{"formula": "pristine TiN(100)", "case": "reaction MoCl5 → MoCl4* + Cl* at a full inhibitor layer of hexafluoroacetylacetone (enol) (bound by Hhfac → C5HO2F6* + ½ H2; 2.8 per nm²), 1.78 nm² cell, gas at 10 Pa", "xc": "transition-state theory on optB88-vdW//r2SCAN+rVV10", "remark": "not checked against measurements; a product has no bond to the surface, and might desorb; an unconfirmed saddle; other bonds change too; with estimated vibrations", "log10 of the back-reaction rate constant in s⁻¹ at 400 °C": 2.1}
{"formula": "bare W(110)", "case": "reaction Mo(NtBu)2(NMe2)2 → Mo(NtBu)2(NMe2)* + NMe2* (Mo(NtBu)2(NMe2)2 = bis(tert-butylimido)bis(dimethylamido)molybdenum) at a full inhibitor layer of bis(dimethylamino)dimethylsilane (bound by SiMe2(NMe2)2 → SiC4H12N* + C2H6N*; 1.3 per nm²), 1.48 nm² cell, gas at 10 Pa", "xc": "transition-state theory on optB88-vdW//r2SCAN+rVV10", "remark": "not checked against measurements; a product has no bond to the surface, and might desorb; the inhibitors move aside, over an unknown barrier; with estimated vibrations", "log10 of the back-reaction rate constant in s⁻¹ at 250 °C": -10.9}